Q: What does r2SCAN+rVV10 give for C24H32N2O4 (P-1)?
A: The m_e* at 8° from [111] is 15 mₑ, the conduction-band effective mass at 22° from the a axis is 19 mₑ and the m_e* at 24° from [01−1] is 47 mₑ.

Task: estimate the r²SCAN result for NiPdSn4 (P4/mmm).
Answer: interband contribution to ε_2 at 3 eV 14 and interband contribution to ε_2 at 5 eV 7.0

Task: estimate the r²SCAN result for RbLiZnO2 (I-4m2).
Answer: r2SCAN gap without SOC 2.87 eV

Task: estimate the r2SCAN shifted to the HSE06 gap result for K4RhO5 (I4).
Answer: calculated energy difference ΔE (absorption onset minus band gap) 0.09 eV, direct absorption onset at α = 10 μm⁻¹ 2.27 eV, α at 589 nm (direct transitions only) 0.00 per μm and photovoltaic efficiency limit of a 0.5 μm film from direct optical transitions 17.6 %